Simulation summary

formula, space group, case, method, remark, valence band maximum below the vacuum level [eV]
α-tungstia(100) slab, P4/ncc, 5.3 Å film, r2SCAN, -, 8.77
t-zirconium(IV) oxide(100) slab, -, 9.0 Å film, PBE, -, 5.11
Sc2Sb2S3Te3, Cm, "2D sheet, 2 layers", PBE+D3(BJ), doubtful, 4.98
HfTiS4, Pc, "(010) surface, 11.9 Å film", PBE, -, 5.92
Sn3SeTe2(11-20) slab, P-3m1, 8.9 Å film, HSE06, -, 4.85
W2Se3S, Cm, "sheet, 1 layer", vdW-DF, doubtful, 5.38
SrSiN2(010) slab, P2_1/c, 7.3 Å film, PBEsol, -, 3.60
PbNa6O5(100) slab, I4mm, 11.7 Å film, PBE, -, 3.64